At the r²SCAN level, boron dissolved at low concentration in cubic TaN shows a volume change per B atom substituting for N of 2.0 Å³.